Simulation summary

compound & space group & system & method & frequency of the lowest Γ-point optical mode (negative values denote imaginary frequencies) [cm^-1] \\
\hline
cubic TaPd3 & Pm-3m & - & GGA-PBEsol & 111.9 \\
CdZnTe2 & P-4m2 & - & Stillinger-Weber (force field) & 76.53 \\
tetragonal ordered Ga0.75Al0.25 & I4/mmm & - & GGA-PBE & 81.24 \\
orthorhombic Ga3Sc2Sb5 & Imm2 & - & PET-MAD-S 1.6 (machine-learned potential) & 17.28 \\
cubic tungsten(VI) oxide & Pm-3m & - & LAK & -288.4 \\
trigonal NiAl2 & P-3m1 & -2.4% axial strain along [0001] at fixed cross-section & EAM (force field) & 169.5 \\
hexagonal nickel(II) sulfide & - & ε_biax = +1% in the (0001) plane & RPBE & 76.88 \\
Cu3Au-type Pt3Zn & - & - & CHGNet 0.3.0 (machine-learned potential) & 65.18 \\